Ca3WO6 (R3), neutral O vacancy by r2SCAN+U => change of the net moment by a vacancy 2 μB
BiCu$_3$Ni$_4$O$_{12}$ (No. 204), neutral missing O atom by r2SCAN+rVV10 => change of the net moment by a vacancy 0.00 μB
CdSc2S4 (Fd-3m), neutral S vacancy by r2SCAN+rVV10 => change of the net moment by a vacancy 0.00 μB
Mn3TiN4 (Pm-3m), neutral N vacancy by DFT-r2SCAN => change of the net moment by a vacancy 0.00 μB
Sc2Al2C3 (R-3m), neutral Al vacancy by DFT-r2SCAN => change of the net moment by a vacancy 0.00 μB
K$_3$PtO$_4$ (No. 139), neutral missing K atom by DFT-r2SCAN => change of the net moment by a vacancy 0.00 μB
LaY$_3$N$_4$ (No. 31), neutral missing N atom by DFT-r2SCAN => change of the net moment by a vacancy 0.00 μB
Sc$_7$O$_6$N$_3$ (No. 162), neutral missing N atom by DFT-r2SCAN => change of the net moment by a vacancy 0.00 μB
Hf$_2$W$_2$AlC$_3$ (No. 194), neutral missing Al atom by DFT-r2SCAN => change of the net moment by a vacancy 0.00 μB
Cd2AlPaO6 (P21/c), neutral O vacancy by DFT-r2SCAN => change of the net moment by a vacancy 0.00 μB
RbY$_2$AsS$_2$ (No. 164), neutral missing S atom by DFT-r2SCAN => change of the net moment by a vacancy 1.05 μB
CsCl-type IrGa (Pm-3m), neutral Ir vacancy by DFT-r2SCAN => change of the net moment by a vacancy 0.00 μB
MnTi$_3$O$_6$ (No. 1), neutral missing O atom by r2SCAN+U => change of the net moment by a vacancy 0.00 μB
Cr$_2$GeC (No. 63), neutral missing Ge atom by DFT-r2SCAN => change of the net moment by a vacancy 0.47 μB
MgInSbTe (No. 31), neutral missing Te atom by r2SCAN+rVV10 => change of the net moment by a vacancy 0.00 μB
YBiThTe2 (R3m), neutral Te vacancy by r2SCAN+D4 => change of the net moment by a vacancy 0.00 μB
LiAg2VS4 (I-4), neutral Ag vacancy by r2SCAN+rVV10 => change of the net moment by a vacancy 0.00 μB
MgTiSi$_2$Te$_6$ (No. 146), neutral missing Mg atom by DFT-r2SCAN => change of the net moment by a vacancy 0.00 μB
InAs2O6 (Cc), neutral O vacancy by DFT-HSE06 => change of the net moment by a vacancy 0.00 μB
Cu$_2$Cd$_2$Zn$_2$GeS$_7$ (No. 44), neutral missing Cd atom by DFT-r2SCAN => change of the net moment by a vacancy 0.79 μB
NiTa2O6 (P321), neutral O vacancy by r2SCAN+U => change of the net moment by a vacancy 0.00 μB
HfTaC$_2$ (No. 166), neutral missing Hf atom by DFT-r2SCAN => change of the net moment by a vacancy 0.00 μB
CuGa$_{35}$N$_{36}$ (No. 156), neutral missing N atom by DFT-r2SCAN => change of the net moment by a vacancy 1 μB
sulvanite-type Cu$_3$VTe$_4$, neutral missing Cu atom by r2SCAN+rVV10 => change of the net moment by a vacancy 0.00 μB